| formula | space group | system | method | remark | result |
|---|---|---|---|---|---|
| cubic Al2Ca | Fd-3m | native Al interstitial (Al_{i}) | LAK + defect scattering theory | not checked against measurements; a host atom left its site as it relaxed | Δρ0/c in the dilute limit 13.1 μΩ cm per at.% |
| removal of one chlorine atom from an isolated BClI molecule to leave BI | - | - | CCSD(T)//ωB97X-D3(BJ) | not checked against measurements | dissociation energy at 0 K 3.55 eV |
| wurtzite GaN with Be on 12.5% of the cation sites and Si on 12.5% of the cation sites | - | stress-free, one quasi-random Ga36Be6Si6N48 cell | r2SCAN+rVV10 | this method missed its lab check | ε∞,⊥ 5.15; εzz^∞ (z ∥ c) 5.34 |
| CHF3 on hydroxylated anatase TiO2(001) with 4.7 terminal OH per nm² | - | adsorbed without dissociation, 0.78/nm² | HSE06-D3//r2SCAN+rVV10 | not checked against measurements; the real surface's reconstruction is left out | adsorption energy, negative when adsorption is favourable -0.32 eV |
| elementary step CHCHCHCCH* → CHCHCCH* + CH* over the Si termination of hexagonal MoSi2(10-11) | - | - | r2SCAN+rVV10//rev-vdW-DF2 | the same calculation in rev-vdW-DF2 missed its lab check | transition-state energy relative to the adsorbed reactant 1.41 eV |
| amorphous In-Ga-Zn oxide (In:Ga:Zn = 2:1:2) | - | Zn atom (bonded to 4 O at 1.90 to 2.33 Å), defect-free, quenched sample 4 | LAK on r2SCAN geometries | such values missed their lab check; a learned potential made the glass | C_Q(⁶⁷Zn) 31.1 MHz |
| vacant O site near the boundary between non-crystalline Al2O3 and non-crystalline SiO2 | - | 2-coordinated site (all Si) in a-SiO2, 3.1 Å away from interface 1, EF at the top of the a-Al2O3 valence band, μ set by molecular O2 | HSE06 | one site in one model; not checked against measurements | defect formation energy E_f for q = 0 5.21 eV |
| gas-phase reaction ZnEt2 + NH3 → ZnEt(NH2) + C2H6 | - | - | PBE0-D3(BJ) | not checked against measurements; the barrier from the reactants' complex may be much higher | one-step enthalpic barrier at 298 K, measured from the isolated reactants 95.2 kJ mol⁻¹; activation entropy at 298 K and 1 bar for a single step, relative to separated reactants -143 J/(mol K) |
| WO2(C2H5)Cl on the (110) surface of tungsten | - | - | r2SCAN+rVV10//rev-vdW-DF2 | the same calculation in rev-vdW-DF2 missed its lab check; some starts fell apart, so it may be short-lived | energy of formation from W(s), CH4(g), HCl(g), H2O(g) and H2(g) -2.80 eV |
| clean Mo(110) | - | C atom (in C2H6In; bonded to 3 H and In, and to Mo of the surface) of the adsorbed product of the step InMe3 → InMe2* + Me*, surface concentration Γ = 0.89 nm⁻² | RPBE ΔSCF on r2SCAN+rVV10 geometries | not checked against measurements; the product may have lower forms | shift in carbon 1s binding energy from that of carbon bonded to 3 H and In in trimethylindium vapour, on adding the work function of the surface without the adsorbate -1.57 eV |
| the reaction SiClF3* → SiClF2* + F* on Si-terminated TaSi2(10-12) | - | - | rev-vdW-DF2 | the saddle is mainly another motion than the bond's breaking | r(Si···F) of the scissile bond in the transition structure 1.74 angstrom; TS imaginary mode frequency with a frozen slab (absolute value) 47 1/cm; net atomic Bader charges summed over the adsorbate in the transition state -0.47 e; zero-point energy contribution to the forward activation barrier -0.04 eV |
| the reaction HI* + O* → OH* + I* on Si-terminated NbSi2(10-12) | - | - | harmonic transition-state theory on RPBE//rev-vdW-DF2 | the surface itself rearranges | log10 of the forward rate constant in site⁻¹ s⁻¹ at 200 °C and unit coverages 11.9; log10 of the forward rate constant in site⁻¹ s⁻¹ at 300 °C and unit coverages 11.9; log10 of the forward rate constant in site⁻¹ s⁻¹ at 400 °C and unit coverages 12.0; lg(k_rev/s⁻¹) at 300 °C, site-normalised, unit coverages 3.4 |
| free-standing (100) slab of antipolar orthorhombic (Pbca) HfO2 with 6 cation layers | - | planes indexed using lattice constants 10.0, 5.2, 5.0 Å, after adsorption of 1 HCl on each face of the 26 Å² cell | r2SCAN+rVV10 | not checked against measurements | mean bond distance from surface OH to its 2 neighbouring cations 2.08 angstrom; average Bader charge on surface OH groups coordinated to 2 metal atoms -0.66 e |
| interstitial metal atom, Ge, in a-SiN:H with hydrogen concentration of 20 at.% | - | q = +1, EF = Eg/2 above the VBM, average of the lowest-energy sites of all cells | DD-PBE0 on r2SCAN geometries | not checked against measurements; the glass is a bond-switching model; the guest binds to a flaw of the glass in some cells | incorporation energy relative to an isolated Ge atom -1.15 eV |
| gaseous Ta(vinyl)Cl4⁺ | - | doublet, rearranged, cation of: tetrachloro(vinyl)tantalum | ωB97X-D3(BJ) | - | zero-point energy 1.322 eV |
| beta-Si3N4 | P63/m | Al on Si's site next to a vacancy of N, charge +1, spin 1/2, on the N site with 3 Si at a mean 1.73 Å, about Cs symmetry, nucleus: N with 3 Si at 1.69 to 1.76 Å, 1.69 Å from the atom with the most spin, mean of 2 alike, the lower in isotropic coupling's size of 2 such | r2SCAN on HSE06 geometries | this charge is never the stable one | quadrupolar coupling constant CQ for nitrogen-14 -2.20 MHz; Voronoi spin population of the atom 0.026 electrons |